{"formula": "ZrPtIn2", "sg": "Cmcm", "xc": "r2SCAN", "reflectance (λ = 450 nm) [%]": 50, "reflectance (λ = 550 nm) [%]": 57, "reflectance (λ = 633 nm) [%]": 55, "reflectance (λ = 650 nm) [%]": 55}
{"formula": "Sc3Mg3CuGe2", "sg": "P-62m, hexagonal", "xc": "r2SCAN", "reflectance (λ = 450 nm) [%]": 55, "reflectance (λ = 550 nm) [%]": 57, "reflectance (λ = 633 nm) [%]": 55, "reflectance (λ = 650 nm) [%]": 55}
{"formula": "Ca2AgZn4Si3", "sg": "P-4m2, tetragonal", "xc": "r2SCAN", "reflectance (λ = 450 nm) [%]": 52, "reflectance (λ = 550 nm) [%]": 46, "reflectance (λ = 633 nm) [%]": 42, "reflectance (λ = 650 nm) [%]": 42}
{"formula": "LaZn2Ga2", "sg": "I4/mmm", "xc": "r2SCAN", "reflectance (λ = 450 nm) [%]": 57, "reflectance (λ = 550 nm) [%]": 57, "reflectance (λ = 633 nm) [%]": 60, "reflectance (λ = 650 nm) [%]": 60}
{"formula": "Pd5GaAs", "sg": "P4/mmm, tetragonal", "xc": "r2SCAN", "reflectance (λ = 450 nm) [%]": 60, "reflectance (λ = 550 nm) [%]": 67, "reflectance (λ = 633 nm) [%]": 67, "reflectance (λ = 650 nm) [%]": 66}
{"formula": "Ir2TiSn", "sg": "I4/mmm", "xc": "r2SCAN", "reflectance (λ = 450 nm) [%]": 56, "reflectance (λ = 550 nm) [%]": 52, "reflectance (λ = 633 nm) [%]": 51, "reflectance (λ = 650 nm) [%]": 51}
{"formula": "La6Ag5Au", "sg": "Cmmm, orthorhombic", "xc": "r2SCAN", "reflectance (λ = 450 nm) [%]": 47, "reflectance (λ = 550 nm) [%]": 57, "reflectance (λ = 633 nm) [%]": 51, "reflectance (λ = 650 nm) [%]": 52}
{"formula": "NaYB12", "sg": "Fm-3m, cubic", "xc": "r2SCAN", "reflectance (λ = 450 nm) [%]": 35, "reflectance (λ = 550 nm) [%]": 35, "reflectance (λ = 633 nm) [%]": 30, "reflectance (λ = 650 nm) [%]": 29}
{"formula": "Cu5Au5In2", "sg": "C2/m", "xc": "r2SCAN", "reflectance (λ = 450 nm) [%]": 55, "reflectance (λ = 550 nm) [%]": 60, "reflectance (λ = 633 nm) [%]": 73, "reflectance (λ = 650 nm) [%]": 76}
{"formula": "Ti5Mn4Ru", "sg": "P4/mmm, tetragonal", "xc": "r2SCAN", "reflectance (λ = 450 nm) [%]": 48, "reflectance (λ = 550 nm) [%]": 48, "reflectance (λ = 633 nm) [%]": 48, "reflectance (λ = 650 nm) [%]": 48}
{"formula": "PtAu2Sn3", "sg": "R-3c, rhombohedral", "xc": "r2SCAN", "reflectance (λ = 450 nm) [%]": 64, "reflectance (λ = 550 nm) [%]": 75, "reflectance (λ = 633 nm) [%]": 71, "reflectance (λ = 650 nm) [%]": 71}
{"formula": "La4GeAs2S", "sg": "P2/m, monoclinic", "xc": "r²SCAN+rVV10", "reflectance (λ = 450 nm) [%]": 32, "reflectance (λ = 550 nm) [%]": 29, "reflectance (λ = 633 nm) [%]": 32, "reflectance (λ = 650 nm) [%]": 32}
{"formula": "NbCuGe2", "sg": "P4/nmm", "xc": "r2SCAN", "reflectance (λ = 450 nm) [%]": 55, "reflectance (λ = 550 nm) [%]": 55, "reflectance (λ = 633 nm) [%]": 56, "reflectance (λ = 650 nm) [%]": 56}
{"formula": "Rh2CuIn", "sg": "P4/mmm, tetragonal", "xc": "r2SCAN", "reflectance (λ = 450 nm) [%]": 54, "reflectance (λ = 550 nm) [%]": 55, "reflectance (λ = 633 nm) [%]": 56, "reflectance (λ = 650 nm) [%]": 56}
{"formula": "La2ScPd4Sb3", "sg": "P-4m2", "xc": "r2SCAN", "reflectance (λ = 450 nm) [%]": 46, "reflectance (λ = 550 nm) [%]": 43, "reflectance (λ = 633 nm) [%]": 47, "reflectance (λ = 650 nm) [%]": 47}
{"formula": "SrRhCuZn", "sg": "R3m, rhombohedral", "xc": "r2SCAN", "reflectance (λ = 450 nm) [%]": 49, "reflectance (λ = 550 nm) [%]": 52, "reflectance (λ = 633 nm) [%]": 52, "reflectance (λ = 650 nm) [%]": 52}
{"formula": "Rh2AuGa2", "sg": "P4/mbm", "xc": "r2SCAN", "reflectance (λ = 450 nm) [%]": 39, "reflectance (λ = 550 nm) [%]": 49, "reflectance (λ = 633 nm) [%]": 57, "reflectance (λ = 650 nm) [%]": 59}
{"formula": "La3AgN", "sg": "Cmcm, orthorhombic", "xc": "r²SCAN+rVV10", "reflectance (λ = 450 nm) [%]": 39, "reflectance (λ = 550 nm) [%]": 52, "reflectance (λ = 633 nm) [%]": 58, "reflectance (λ = 650 nm) [%]": 59}
{"formula": "SrIr2GaGe", "sg": "P4/nmm, tetragonal", "xc": "r2SCAN", "reflectance (λ = 450 nm) [%]": 52, "reflectance (λ = 550 nm) [%]": 52, "reflectance (λ = 633 nm) [%]": 55, "reflectance (λ = 650 nm) [%]": 55}
{"formula": "SrNiAsH", "sg": "P4/nmm", "xc": "r2SCAN", "reflectance (λ = 450 nm) [%]": 25, "reflectance (λ = 550 nm) [%]": 29, "reflectance (λ = 633 nm) [%]": 30, "reflectance (λ = 650 nm) [%]": 30}
{"formula": "ScZr4Zn5", "sg": "P4/mmm, tetragonal", "xc": "r2SCAN", "reflectance (λ = 450 nm) [%]": 50, "reflectance (λ = 550 nm) [%]": 56, "reflectance (λ = 633 nm) [%]": 54, "reflectance (λ = 650 nm) [%]": 54}
{"formula": "Na2Sr2Tl", "sg": "I4/mmm, tetragonal", "xc": "r2SCAN", "reflectance (λ = 450 nm) [%]": 53, "reflectance (λ = 550 nm) [%]": 67, "reflectance (λ = 633 nm) [%]": 72, "reflectance (λ = 650 nm) [%]": 72}
{"formula": "LaZn2Sn2", "sg": "I4/mmm", "xc": "r2SCAN", "reflectance (λ = 450 nm) [%]": 59, "reflectance (λ = 550 nm) [%]": 62, "reflectance (λ = 633 nm) [%]": 64, "reflectance (λ = 650 nm) [%]": 64}
{"formula": "ScNiRhPd", "sg": "Pmmm, orthorhombic", "xc": "r2SCAN", "reflectance (λ = 450 nm) [%]": 61, "reflectance (λ = 550 nm) [%]": 54, "reflectance (λ = 633 nm) [%]": 50, "reflectance (λ = 650 nm) [%]": 50}
{"formula": "La2PtSi", "sg": "P21/m", "xc": "r2SCAN", "reflectance (λ = 450 nm) [%]": 42, "reflectance (λ = 550 nm) [%]": 46, "reflectance (λ = 633 nm) [%]": 49, "reflectance (λ = 650 nm) [%]": 50}
{"formula": "La3Mg2Sn4", "sg": "C2/m, monoclinic", "xc": "r2SCAN", "reflectance (λ = 450 nm) [%]": 51, "reflectance (λ = 550 nm) [%]": 49, "reflectance (λ = 633 nm) [%]": 49, "reflectance (λ = 650 nm) [%]": 49}
{"formula": "La4YAu5", "sg": "P4/mmm, tetragonal", "xc": "r2SCAN", "reflectance (λ = 450 nm) [%]": 46, "reflectance (λ = 550 nm) [%]": 67, "reflectance (λ = 633 nm) [%]": 56, "reflectance (λ = 650 nm) [%]": 56}
{"formula": "MgRhPdZn", "sg": "F-43m, cubic", "xc": "r2SCAN", "reflectance (λ = 450 nm) [%]": 50, "reflectance (λ = 550 nm) [%]": 56, "reflectance (λ = 633 nm) [%]": 56, "reflectance (λ = 650 nm) [%]": 57}
{"formula": "Zr2CAs", "sg": "P63/mmc", "xc": "r2SCAN", "reflectance (λ = 450 nm) [%]": 41, "reflectance (λ = 550 nm) [%]": 39, "reflectance (λ = 633 nm) [%]": 42, "reflectance (λ = 650 nm) [%]": 42}
{"formula": "SrPt2AlGe", "sg": "P4/nmm, tetragonal", "xc": "r2SCAN", "reflectance (λ = 450 nm) [%]": 42, "reflectance (λ = 550 nm) [%]": 56, "reflectance (λ = 633 nm) [%]": 67, "reflectance (λ = 650 nm) [%]": 68}
{"formula": "T2-Nb5SiB2", "xc": "r2SCAN", "reflectance (λ = 450 nm) [%]": 48, "reflectance (λ = 550 nm) [%]": 52, "reflectance (λ = 633 nm) [%]": 52, "reflectance (λ = 650 nm) [%]": 53}
{"formula": "Zr2Co3Ge", "sg": "R-3m", "xc": "r2SCAN", "reflectance (λ = 450 nm) [%]": 59, "reflectance (λ = 550 nm) [%]": 55, "reflectance (λ = 633 nm) [%]": 56, "reflectance (λ = 650 nm) [%]": 57}